Calculated properties

Q: What does revPBE+D3(BJ) give for a sheet of Bi2SeTe2 (two layers, parallel, Te over Se)?
A: The calculated smallest direct gap is 0.819 eV.

Task: estimate the HSE06 result for a free-standing 2D crystal of GeC (two layers, turned 180°, C over Ge).
Answer: calculated smallest direct gap 2.923 eV

Task: estimate the HSE06@PBE result for a free-standing 2D crystal of MoTe$_{2}$ (two layers, turned 180°, Te over Mo) (remark: doubtful: the step to a band edge, which was taken from another method's bands, may not hold here).
Answer: calculated smallest direct gap 1.666 eV

Q: What does HSE06@PBE give for a sheet of Bi2S3 (two layers, parallel, S over Bi)?
A: The calculated smallest direct gap is 1.364 eV.

Task: estimate the HSE06 result for a free-standing 2D crystal of ScSbSe$_{2}$Te.
Answer: calculated smallest direct gap 1.039 eV

Task: estimate the HSE06+D3(BJ) result for a free-standing 2D crystal of SnS$_{2}$ (two layers, turned 180°, S over a deeper S).
Answer: calculated smallest direct gap 2.538 eV

Q: What does WC give for a free-standing 2D crystal of Zn$_{2}$PI?
A: The calculated smallest direct gap is 1.145 eV.

Task: estimate the HSE06 result for a free-standing 2D crystal of Bi$_{2}$PbTe$_{4}$ (two layers, parallel, Te over Te).
Answer: calculated smallest direct gap 1.387 eV

Q: What does HSE06@PBE give for a free-standing 2D crystal of BeSiCS?
A: The calculated smallest direct gap is 2.797 eV.

Task: estimate the GLLB-SC result for a free-standing 2D crystal of MoSe$_{2}$ (two layers, turned 180°, Se over Mo).
Answer: calculated smallest direct gap 1.975 eV

Q: What does PBE+D3(BJ) give for a free-standing 2D crystal of ZrSSe (two layers, turned 180°, S over Se)?
A: The calculated smallest direct gap is 1.131 eV.

Task: estimate the HSE06 result for a free-standing 2D crystal of BiSbSeTe$_{2}$ (two layers, parallel, Te over Te).
Answer: calculated smallest direct gap 1.067 eV

Q: What does HSE06@PBE give for a free-standing 2D crystal of GaInSSe?
A: The calculated smallest direct gap is 2.764 eV.

Q: What does PBE0@PBE give for a sheet of Bi2Se2Te (two layers, parallel, Se over Te)?
A: The calculated smallest direct gap is 1.710 eV.

Task: estimate the PBE+D3 result for a free-standing 2D crystal of GaInSe$_{2}$.
Answer: calculated smallest direct gap 1.639 eV

Task: estimate the LDA+SOC result for a free-standing 2D crystal of GaS (two layers, turned 180°, S over Ga).
Answer: calculated smallest direct gap 2.058 eV

Task: estimate the PBE+D3(BJ) result for a free-standing 2D crystal of MoS$_{2}$ (two layers, parallel, S over a hollow).
Answer: calculated smallest direct gap 1.683 eV

Q: What does HSE03 give for a sheet of SnSSe?
A: The calculated smallest direct gap is 1.931 eV.

Task: estimate the HSE06 result for a free-standing 2D crystal of BiSbSe$_{2}$Te (two layers, parallel, Se over Bi).
Answer: calculated smallest direct gap 1.209 eV

Q: What does HSE06@PBE give for a free-standing 2D crystal of SiSSe (two layers, parallel, Se over S)?
A: The calculated smallest direct gap is 1.866 eV.

Q: What does HSE06@PBE give for a free-standing 2D crystal of In$_{2}$SeS?
A: The calculated smallest direct gap is 2.551 eV.

Q: What does HSE06 give for a free-standing 2D crystal of Sb$_{2}$SeTe$_{2}$ (two layers, turned 180°, Se over Sb)?
A: The calculated smallest direct gap is 0.661 eV.

Task: estimate the HSE03 result for a free-standing 2D crystal of WSeTe (two layers, parallel, Se over a hollow).
Answer: calculated smallest direct gap 0.948 eV

Task: estimate the LAK result for a free-standing 2D crystal of GaSe (two layers, parallel, Se over Se).
Answer: calculated smallest direct gap 2.621 eV